First-principles data

According to DFT-PBEsol, the band of the Si-C stretch of CH3 bonded to Si (mixed with the wag of SiH2 bonded to C and Ge; one mode per cell) at the reacting site after the step SiH3CH3(g) → SiH2CH3* + H* (at the two atoms of one dimer (bare Si and bare Ge)) on bare Si(001) slab with the (2×1) reconstruction (2.4 nm² cell) (remark: not checked against measurements; the product may have lower forms; rough, from few k-points) has an IR intensity per cell summed over both in-plane directions of 18 km/mol.
According to r²SCAN+rVV10, the band of the bend of CH bonded to two C and Hf (the 5th highest in wavenumber of 5 such; 3 modes per cell) at the reacting site before the step O-H* + O-Hf(C5H5)(NMe2)2* → (O)2Hf(C5H5)(NMe2)* + HNMe2 (earlier: HfCp(NMe2)3 binds at O-H and loses NMe2 as HNMe2) on a-SiO₂ (4.1 OH/nm²) (1.5 nm² cell) (remark: not checked against measurements; one small patch, and a learned potential made the glass) has an IIR per cell (E ⊥ surface) of 82 km/mol.